Simulation summary

| compound | symmetry | case | theory | remark | result | measured |
|---|---|---|---|---|---|---|
| tetragonal Ga3Mn2 | P4/m | - | MACE-MPA-0 (machine-learned potential) | - | arithmetic mean of the Voigt and Reuss shear moduli 41.37 GPa; Young's modulus (Voigt–Reuss–Hill average) 107.7 GPa; C11 133.8 GPa; C12 57.18 GPa; C13 73.89 GPa; C33 136.8 GPa | - |
| orthorhombic PdRb2SSe | Imm2 | - | PET-OMAD-S (machine-learned potential) | - | B_0 31 GPa | - |
| YGaAl2N4 | Pm | Zn substituting for Ga, 1 in 4 | HSE | - | substitutional energy 2.7 eV | - |
| PtSSe | - | As_Se (site 2 of 3) in a sheet, 1 in 9 | r²SCAN | doubtful | E_vac − E_F 5.6 eV | - |
| BeHg4Te5 | Cm | (010) surface, 6.7 Å film | r²SCAN | - | E_vac − E_CBM 4.0 eV | - |
| orthorhombic MoTa3 (100) | Pmma | 4.6 Å film | optPBE-vdW | - | N(E) within ~0.2 eV of E_F 1.267 states/eV per atom | - |
| monoclinic AgNaRaSiS4 | C2 | - | HSE12s | - | median photon energy of the optical transitions 7.497 eV | - |
| monoclinic GaIn2Cu3Se6 | C2 | Mn_Cu (site 2 of 4), 1 in 6 | GGA-PBEsol | - | substitutional energy 0.9 eV | - |
| FePd4 | I4/m | - | MEAM (force field) | - | C44 66.71 GPa; Poisson's ratio (Hill) 0.382; v_L (polycrystal) 4.614 km/s; polycrystalline shear wave velocity 2.018 km/s; θ_D from the mean sound velocity 279.2 K | - |
| rhombohedral Sc2SiSe | R-3m | - | r²SCAN | - | formation energy -1.3 eV per atom | - |
| NiTi3 | - | (001) thin film, about 8 Å thick, with Cu for the outermost Ni | GGA-PBEsol | - | E_vac − E_F 4.0 eV | - |
| cubic IrLaGe (001) | P2_13 | 12.9 Å film | MS-PBEl | - | theoretical bandgap energy 0.0 eV | bulk IrLaGe (tI12 (LaPtSi), I41md): band gap = 0 eV (a metal, no gap) |
| BaCa2Zn2Ga2 | R-3m | (11-20) surface, 4.5 Å film | r²SCAN | - | N(E) within ~0.2 eV of E_F 0.534 states/eV per atom | - |
| trigonal RhZr6As2 | P31m | neutral N_i, 27-atom cell | mBEEF | - | N(E) within ~0.4 eV of E_F 0.649 states/eV per atom | - |
| monoclinic Al2S2Se | C2/m | freestanding sheet, 2 layers | HISS | - | theoretical minimum direct band gap 3.630 eV; harmonic mean of the directional hole effective masses 0.395 m_e | - |
| monoclinic Ge3Te4 | C2/m | - | r²SCAN | - | lattice parameter a 15.61 angstrom; b-axis lattice constant 3.997 angstrom; cell length c 7.105 angstrom; crystal density 6.124 g/cm^3; average distance from each atom to its closest neighbor 2.855 angstrom; angle between the a and c axes of the conventional cell 117.0 degrees | - |